Computed values

Crystal	Space group	Case	Theory	Remark	Result
MoN	Pnma	Cr at an interstitial site	RPBE on r2SCAN geometries	not checked against measurements; the perfect host can distort, which makes this less sure	solution energy of Cr relative to bulk Cr 4.11 eV
Ti₂AlC	P6₃/mmc	P trapped at a vacancy of Ti, 5 Ti and 7 Al around P, one Al hop giving V_Al + Al_Ti, vacancy E_f included, P uptake from PH₃ with H₂ evolution, removed Ti relative to its elemental phase	PBEsol on rescaled r2SCAN geometries	not checked against measurements	dissolution energy neglecting zero-point vibrations 1.02 eV; solution energy E_sol with r²SCAN ZPE 0.81 eV
Ni_i in amorphous HfAl₂O₅	-	charge +3, Fermi level at the gap centre, ⟨lowest-energy site⟩ averaged over the simulation cells	PBEsol on r2SCAN geometries	not checked against measurements; a learned potential made the glass; the glass settled further in some cells	solution energy referenced to bulk Ni 3.37 eV; solution energy relative to a free Ni atom -2.09 eV
one Ti interstitial in FSG (SiOF) with 7% F	-	q = 0, average of the lowest-energy sites of the cells	r2SCAN+rVV10 on r2SCAN geometries	not checked against measurements; the glass is a bond-switching model	solution energy referenced to bulk Ti 2.02 eV; solution energy relative to a free Ti atom -2.86 eV